{"formula": "the aqueous cleavage of the Si-N bond of Si(NHSiH3)2(OH)-NHSiH3 (a cluster model of silicon nitride) by F⁻ with NH4⁺", "case": "3 further explicit waters, etchant at 1 mol/L, its parts already together, associative path", "xc": "ωB97M-V/C-PCM//B3LYP-D4", "remark": "this method missed its lab check; ωB97M-V's Si-N barriers are far below those from measured etch rates", "effective activation Gibbs energy at 25 °C (maximum rise above the lowest preceding minimum, reactants included) [kJ mol⁻¹]": 49.7, "log10 of the pseudo-first-order Eyring rate constant per bond in s⁻¹ at 25 °C and 1 mol/L preassociated etchant": 4.1}
{"formula": "BAs", "sg": "F-43m", "case": "cleavage on the (111) plane, cut between atomic planes 2.07 Å apart, with B outermost on one side and As on the other", "xc": "r2SCAN+rVV10 on r2SCAN geometries", "remark": "not checked against measurements", "maximum traction under rigid separation (estimated at the r2SCAN peak-traction opening) [GPa]": 32.7}